Calculations on F6NiPdTl2 (space group Fm-3m, No. 225) with r2SCAN+U yield a ρ of 7.75 g cm⁻³ and an energy relative to competing phases of 0 meV/atom. Calculations on Cs2Pb5Rh3Tl2 (space group P-62m, No. 189) with r²SCAN yield a volume per atom of 29.3 A^3/atom. With r²SCAN, we obtain for C2PS2U5 (space group R3m, No. 160) a formation energy per atom of -1.05 eV atom⁻¹. Calculations on AgSn2Te4Tm (space group Cmmm, No. 65) with HSEsol (remark: 4f moments left out) yield a magnetic moment per atom of 0.00 μ_B/atom. Calculations on Rb3RuO4 (space group P-1) with r²SCAN yield a computed E_gap of 1.24 eV. Calculations on Cs2F5Tl (space group Cmcm, No. 63) with HSE yield a computed E_gap of 5.09 eV. With GGA-PBEsol, we obtain for BaN2Si (space group Cmce, No. 64) a full-QHA αV/3 at 300 K (PBEsol) of 9.0 ppm/°C and a PBEsol percentage of the other modes' thermal expansion cancelled at 300 K by phonons that stiffen on expansion of 3 %. Calculations on Br6LuNaRb2 (space group I4/m, No. 87) with DD-RSH-CAM with spin-orbit coupling yield a computed smallest vertical gap relative to the band gap Eg, both from DD-RSH-CAM of 0.00 eV. Calculations on BaCu2O4 (space group I41/a) with r²SCAN yield a volume per atom of 13.3 A^3/atom. With r²SCAN, we obtain for Ba2HgO3 (space group Pnma, No. 62) a ρ of 7.47 g cm⁻³ and a cohesive energy of 4.17 eV atom⁻¹. With r²SCAN, we obtain for CuLiO2 (space group P3m1, No. 156) a computed E_gap of 0.00 eV. Calculations on NaAgHgO2 (space group Cmcm) with r2SCAN+rVV10 yield a ρ of 7.98 g cm⁻³, a cohesive energy of 2.85 eV atom⁻¹ and a N(EF) of 0.114 per eV per atom. Calculations on BaF4Ge (space group P4/nmm, No. 129) with r²SCAN yield a ρ of 4.95 g cm⁻³, an energy relative to competing phases of 84 meV/atom and a cohesive energy of 4.78 eV atom⁻¹. With GGA-PBE, we obtain for ILuS (space group R-3m, No. 166) a formation energy per atom of -1.70 eV atom⁻¹. With GGA-PBE, we obtain for MgN2Zr (space group Fd-3m, No. 227) a formation energy per atom of -1.35 eV atom⁻¹. Calculations on anti-Ruddlesden-Popper Ba4Bi2O with HSE yield a computed E_gap of 1.05 eV.